Calculations on a Ga atom (bonded to 5 O; 3.59 Å from the defect) at an O vacancy holding one H (charge +1; as H on metal; the missing O was bonded to 3 Ga; nearest metals Ga at 1.9 Å, Ga at 2.2 Å, Ga at 2.5 Å, Ga at 3.4 Å and Ga at 3.4 Å) in indium gallium oxide (amorphous, 1 In per 5 Ga) with LAK on r2SCAN geometries (remark: such values missed their lab check; a learned potential made the glass; includes a lasting rearrangement of the glass) yield a C_Q(⁷¹Ga) of -14.4 MHz. Calculations on a Ga atom (bonded to 5 O at 1.84 to 2.07 Å) in amorphous In-Ga-Zn-O (In:Ga:Zn = 1:4:1) (defect-free, quenched sample 3) with HSE06 on r2SCAN geometries (remark: such values missed their lab check; a learned potential made the glass; the sign means little, as η is near 1) yield a C_Q(⁷¹Ga) of -10.0 MHz.